Simulation summary

When the silicon–nitrogen complex (Si_Al–N_i) in wurtzite AlN (space group P63mc) (charge -1, spin 1/2, about C1 symmetry, nucleus: Al with 4 N at 1.86 to 1.90 Å, 4.98 Å from the atom with the most spin) is calculated with DFT-HSE06 (remark: this charge is never the stable one), the ²⁷Al quadrupolar coupling constant is 2.83 MHz, the EFG asymmetry parameter η is 0.53, the Voronoi spin population of the atom is 0.007 electrons, the l = 0 projected spin population in the atom's PAW sphere is 0.003 electrons and the Np↑ − Np↓ in the atom's PAW sphere is 0.002 electrons.
We ran DD-PBE0 on HSE06 geometries on the carbon–carbon complex (C_O–C_O) in α-Al2O3 (charge +1, spin 1/2, about C1 symmetry, nucleus: Al with 5 O at 1.86 to 1.97 Å and 1 C at 2.04 Å, 2.78 Å from the atom with the most spin) (remark: the sign means little, as η is near 1) and found that its ²⁷Al quadrupolar coupling constant is 3.62 MHz.